DFT results

[r²SCAN] strontium hexahydroxozincate (space group P21/c): cv at 298 K = 0.681 kJ/(kg K)
[r²SCAN] Cs2H2O7P2 (space group C2/c): cv at 298 K = 0.447 kJ/(kg K)
[r²SCAN] As3Ga5S3 (space group Pmm2): cv at 298 K = 0.374 kJ/(kg K)
[r²SCAN] Pd4Sb4TiZr2 (space group I-42m): cv at 298 K = 0.228 kJ/(kg K)
[r²SCAN] α-Cs2MoO4 (space group Pnma): cv at 298 K = 0.334 kJ/(kg K)
[r2SCAN+rVV10] MgHg3S4 (space group P-43m): cv at 298 K = 0.244 kJ/(kg K)
[r2SCAN+rVV10] antifluorite disodium selenide: cv at 298 K = 0.573 kJ/(kg K)
[r²SCAN] HgCo(SCN)4 (space group I-4): cv at 298 K = 0.528 kJ/(kg K)
[r2SCAN+U] Co3MgMnO8 (space group C2): cv at 298 K = 0.574 kJ/(kg K)
[r²SCAN] BaH9Mn (space group P63/mmc): cv at 298 K = 0.573 kJ/(kg K)
[r2SCAN+rVV10] Ba2Bi2Sr (space group P-3m1): cv at 298 K = 0.158 kJ/(kg K)
[r²SCAN] Cu2MgO8P2 (space group P1): cv at 298 K = 0.629 kJ/(kg K)